Calculated properties

| compound | symmetry | system | functional | remark | relaxed interlayer spacing d_1,2 (layers numbered from the top) [Å] | relaxed interlayer spacing d_2,3 (layers numbered from the top) [Å] | relaxed interlayer spacing d_3,4 (layers numbered from the top) [Å] |
|---|---|---|---|---|---|---|---|
| cubic ScAl | Pm-3m | unsupported (110) film with a thickness of 1.43 nm, made, 6-atomic-layer-thick film | DFT (r2SCAN) | - | 2.406 | 2.459 | 2.365 |
| tetragonal NbAs | I4₁md | unsupported (112) film with a thickness of 1.13 nm, made, 10 atomic layers thick, inequivalent surfaces, Nb-terminated top covered by an ordered fluorine overlayer at 3.2 atoms nm⁻² | DFT (r2SCAN) | magnetic here, unlike the bulk, perhaps spuriously | 0.110 | 1.997 | 0.426 |
| cubic W | Im-3m | unsupported (110) film with a thickness of 1.12 nm, made, 5 layers of atoms, upper face decorated with ordered hydrogen adatoms at an areal density of 7 nm⁻² | DFT (r2SCAN) | - | 2.181 | 2.248 | 2.252 |
| orthorhombic TiSi₂ | Fddd | unsupported (001) film with a thickness of 2.98 nm, made, a < b < c setting, 14 atomic planes, ordered H adatoms on the top face, coverage 5.1 nm⁻² | DFT (r2SCAN) | - | 2.133 | 2.142 | 2.131 |
| trigonal Cu₂Al₃ | P-3m1 | unsupported (11-20) film with a thickness of 1.43 nm, made, 7-atomic-layer-thick film | DFT (r2SCAN) | - | 2.076 | 2.079 | 2.070 |
| tetragonal CuAl₂ | I4/mcm | unsupported (110) film with a thickness of 3.11 nm, made, atomic layers: 29, termination: Al on both faces, as-cut spacing to next Al layer: 1.35 Å, adsorbate: ordered O on top face, coverage: 4.9 atoms/nm² | DFT (r2SCAN) | - | 1.544 | 0.754 | 0.890 |